DFT results

Task: estimate the RPBE//rev-vdW-DF2 result for CH2CHCHCH adsorbed on Si-terminated C54-TiSi2(111) (remark: the same calculation in rev-vdW-DF2 missed its lab check; the surface itself rearranges).
Answer: formation energy w.r.t. CH$_{4}$(g) + H$_{2}$(g) 5.29 eV

Q: What does HSE06//r²SCAN+rVV10 give for NiO(100), starting from the clean surface, with 2.9 O per nm² each exchanged for 2 Cl (lateral cell area of 1.38 nm²) (remark: a rebuilt layer, which a real surface needn't reach)?
A: The E$_{HOMO}$ of the slab (vs. vacuum level) is -7.28 eV and the lowest unoccupied state of the slab, referenced to the vacuum level is -4.44 eV.

Task: estimate the HISS result for an N dangling bond (backed by three Ga) with added F near the interface of Al2O3 on GaN(0001) (1.3 Å deep in GaN, interface 2, N-face (000$\bar{1}$) GaN/Al$_{2}$O$_{3}$) (remark: one site in one model; the site was built around H, so may be tight; a lower structure may be missing; not checked against measurements).
Answer: detachment energy of fluorine as a free atom, with the charge state staying at 0 2.36 eV and binding energy relative to an isolated F atom (positive if bound) with the Fermi level at the valence band maximum of GaN 2.36 eV

Q: What does transition-state theory on HSE06-D3(BJ)//r²SCAN+rVV10 give for the reaction O-H* + MoO2Br2 → O-MoO2Br* + HBr at a full inhibitor layer of acetylacetone (enol) (bound by Hacac + OH* → C5H7O2* + H2O; 3.6 per nm²), less one molecule per cell, on amorphous Al2O3 with 7.2 OH per nm² (1.11 nm² cell, gas at 10 Pa) (remark: not checked against measurements; an unconfirmed saddle; one patch of a glass that a learned potential made; the slab has a lower form; with estimated vibrations)?
A: The lg(r$_{net}$ / s⁻¹) per site, competing pathways excluded, T = 250 °C is 4.1, the lg(r$_{net}$ / s⁻¹) per site, competing pathways excluded, T = 400 °C is 4.0 and the lg(r$_{net}$ / s⁻¹) per site, competing pathways excluded, T = 550 °C is 3.5.

Q: What does r²SCAN+rVV10 give for a wurtzite-phase AlN(0001) layer between two chromium (110) contacts held at the same potential (film: 8 cation layers, single domain, electrodes: BCC Cr strained to film, interfaces: abrupt) (remark: not checked against measurements)?
A: The out-of-plane internal field E$_{int}$ in the film (positive if parallel to the polarization) is 4.7 MV/cm.

Q: What does GGA-PBEsol give for the band of the Ge-Cl stretch of Cl bonded to Ge (one mode per cell) at the reacting site after the step SiH2Cl2(g) → SiH2Cl* + Cl* (at neighbouring atoms of two dimers in one row (bare Ge and bare Ge)) on otherwise H-terminated Si(001)-2×1 (lateral cell size 2.4 nm²) (remark: not checked against measurements; the product may have lower forms; rough, from few k-points)?
A: The per-cell infrared absorption intensity summed over x and y in the surface plane is 9.2 km/mol.

Task: estimate the r²SCAN result for an In atom (bonded to 5 O; to 6 O without the defect; 2.60 Å from the defect) at an O vacancy (charge +2; the missing O was bonded to 2 In and 2 Ga; nearest metals Ga at 2.3 Å, In at 2.3 Å, Ga at 2.6 Å, In at 2.6 Å and In at 3.4 Å) in amorphous mixed oxide of indium, gallium and zinc in the atomic proportions 4:2:3 (remark: not checked against measurements; a learned potential made the glass; without the cell's charged background, about 0.2 eV higher per unit of positive charge; with the core hole its sign may differ).
Answer: In 1s binding energy shift in the initial-state approximation, relative to the In mean in the pristine film -0.11 eV and In 1s binding energy shift without final-state effects, relative to the same atom in the absence of the defect 0.21 eV

Q: What does rev-vdW-DF2//r²SCAN+rVV10 give for the reaction OMe* + BuSH → SBu* + MeOH (BuSH = butanethiol) on OCH$_{3}$-covered SiO$_{2}$(101) in the α-cristobalite phase with an areal density of 4.9 OCH$_{3}$/nm² (lateral cell area: 1.63 nm²) (remark: not checked against measurements)?
A: The reaction energy to the adsorbed products, relative to the separated reactants is -0.01 eV, the reaction energy to the fully separated products, referenced to the separated reactants is 0.36 eV and the byproduct desorption energy, E$_{des}$ is 0.37 eV.

Q: What does r²SCAN+rVV10 give for a 2-atom Ru cluster on Ti(0001) (lowest form found, unreacted with the surface) (remark: this method missed its lab check; the slab's magnetism may be an artefact)?
A: The per-atom dissociation energy of the supported cluster into isolated adatoms is 0.11 eV, the binding energy of one atom to the rest of the adsorbed cluster, relative to an isolated adatom (positive if bound) is 0.21 eV, the E/atom above the bulk metal is 0.11 eV and the E$_{bind}$ per atom, free-atom reference (positive = stable) is 6.56 eV.

Task: estimate the r²SCAN+rVV10 result for hexagonal wurtzite ZnO containing magnesium on 50% of cation sites, arranged as whole columns along [0001] (fully relaxed Zn$_{24}$Mg$_{24}$O$_{48}$ supercell) (remark: not checked against measurements).
Answer: kt² 15.4 %

Task: estimate the r²SCAN on rescaled PBEsol geometries result for a freestanding [100]-oriented nanowire, 0.73 nm in diameter, of cobalt metal (Co) (Fm$\bar{3}$m, no. 225) (14 atoms per period).
Answer: DOS at E$_{F}$ 0.923 states/(eV atom)

Task: estimate the HSE06 on r²SCAN geometries result for an O atom (bonded to 3 In; 2.77 Å from the defect) at an O vacancy holding one H (charge -1; as H on metal; the missing O was bonded to 2 In and 1 Ga; nearest metals Ga at 1.7 Å, In at 1.8 Å, In at 2.2 Å, Ga at 3.3 Å and Zn at 3.5 Å) in amorphous InGaZnO4 (cooled at 3 K/ps) (remark: such values missed their lab check; a learned potential made the glass; it may ionize in a larger cell; metals trap two of the electrons, and in HSE06 such forms are almost never as stable as charge +1).
Answer: ¹⁷O QCC (C_Q) 4.83 MHz